Task: estimate the GW (G₀W₀@r2SCAN) result for BiO6PtSb (#163).
Answer: calculated min. direct gap 3.14 eV, Z factor at the valence band edge 0.77, Z factor at the conduction band edge 0.79, bandgap calculated with spin–orbit coupling (SOC) 2.85 eV and calculated E$_{g}$^dir (with SOC) 2.90 eV

Q: What does HSE06 give for calcium hexaaluminate (P6$_{3}$/mmc)?
A: The calculated min. direct gap is 6.39 eV and the bandgap calculated with spin–orbit coupling (SOC) is 6.39 eV.

Q: What does HSE06 give for RbTl$_{2}$MnBr$_{6}$ (P1)?
A: The calculated min. direct gap is 0.91 eV and the bandgap calculated with spin–orbit coupling (SOC) is 0.79 eV.

Task: estimate the HSE06 result for KSnSe3 (P-1).
Answer: calculated min. direct gap 1.92 eV, bandgap calculated with spin–orbit coupling (SOC) 1.55 eV and calculated E$_{g}$^dir (with SOC) 1.89 eV

Task: estimate the HSE06 result for Ga$_{2}$VCl$_{8}$ (C2/c).
Answer: calculated min. direct gap 3.85 eV

Task: estimate the HSE06 result for cobalt niobate (P4$_{2}$/mnm).
Answer: calculated min. direct gap 3.17 eV

Task: estimate the HSE06 result for Ca$_{3}$MgNp$_{2}$N$_{6}$ (C2/m).
Answer: calculated min. direct gap 1.70 eV

Task: estimate the HSE06 result for LiBaGaN2 (C2/m).
Answer: calculated min. direct gap 1.82 eV and bandgap calculated with spin–orbit coupling (SOC) 1.82 eV

Task: estimate the r2SCAN+U result for Sr$_{2}$CaCu$_{2}$O$_{4}$Cl$_{2}$ (I4/mmm).
Answer: calculated min. direct gap 1.83 eV

Q: What does HSE06 give for Cs$_{3}$Ag$_{2}$Cl$_{2}$F$_{5}$ (I4/mmm)?
A: The calculated min. direct gap is 1.43 eV.

Task: estimate the HSE06 result for Pr3Si2O7Cl3 (P21) (remark: 4f levels left out).
Answer: calculated min. direct gap 6.41 eV

Q: What does r2SCAN+rVV10 give for C$_{9}$H$_{27}$Si$_{3}$Sn (R32)?
A: The calculated min. direct gap is 4.12 eV and the bandgap calculated with spin–orbit coupling (SOC) is 3.94 eV.

Task: estimate the HSE06 result for BaHgO$_{2}$ (P6$_{3}$22).
Answer: calculated min. direct gap 3.89 eV, bandgap calculated with spin–orbit coupling (SOC) 3.72 eV and calculated E$_{g}$^dir (with SOC) 3.81 eV

Task: estimate the HSE06 result for CsScH2As2O8 (P21/c, monoclinic).
Answer: calculated min. direct gap 6.01 eV and bandgap calculated with spin–orbit coupling (SOC) 6.01 eV

Task: estimate the HSE06 result for RaSr2Bi2 (P-3m1).
Answer: calculated min. direct gap 1.29 eV, bandgap calculated with spin–orbit coupling (SOC) 0.92 eV and calculated E$_{g}$^dir (with SOC) 0.92 eV

Q: What does r2SCAN+rVV10 give for KTlHgCl$_{4}$ (P2$_{1}$/m)?
A: The calculated min. direct gap is 3.29 eV and the bandgap calculated with spin–orbit coupling (SOC) is 3.16 eV.

Task: estimate the HSE06 result for C10H9N3O3 (P-1).
Answer: calculated min. direct gap 4.03 eV and bandgap calculated with spin–orbit coupling (SOC) 4.01 eV

Q: What does HSE06 give for AgScSe2 (P-421m)?
A: The calculated min. direct gap is 1.39 eV and the bandgap calculated with spin–orbit coupling (SOC) is 1.37 eV.

Q: What does HSE06 give for Rb3TaBr2F6 (C2/m)?
A: The calculated min. direct gap is 4.46 eV, the bandgap calculated with spin–orbit coupling (SOC) is 4.26 eV and the calculated E$_{g}$^dir (with SOC) is 4.26 eV.

Q: What does HSE06 give for Al$_{2}$SbAs (I-42d)?
A: The calculated min. direct gap is 1.83 eV, the bandgap calculated with spin–orbit coupling (SOC) is 1.68 eV and the calculated E$_{g}$^dir (with SOC) is 1.68 eV.

Task: estimate the HSE06 result for Tb$_{3}$Cu$_{3}$Sb$_{4}$ (I-43d) (remark: 4f levels left out).
Answer: calculated min. direct gap 0.65 eV

Q: What does HSE06 give for Be2GeSiN4 (I-4)?
A: The calculated min. direct gap is 4.83 eV and the bandgap calculated with spin–orbit coupling (SOC) is 4.70 eV.

Q: What does HSE06 give for KPaSb$_{2}$ (R-3m)?
A: The calculated min. direct gap is 1.61 eV, the bandgap calculated with spin–orbit coupling (SOC) is 1.15 eV and the calculated E$_{g}$^dir (with SOC) is 1.53 eV.

Q: What does HSE06 give for Y$_{4}$Ga$_{2}$O$_{9}$ (Pbcn)?
A: The calculated min. direct gap is 5.21 eV and the bandgap calculated with spin–orbit coupling (SOC) is 5.20 eV.